Computed values

Calculations on Cs2CuMnS4 (Fddd) with DFT (PBE) yield a density of 3.53 g/cm³ and a cohesive energy of 3.47 eV/atom.

With r2SCAN meta-GGA, we obtain for TiNi3Au2 (R3m) a density of 12.49 g/cm³, an energy above competing phases of 135 meV/atom, a cohesive energy of 4.42 eV/atom and a states at Fermi level of 0.55 per eV per atom.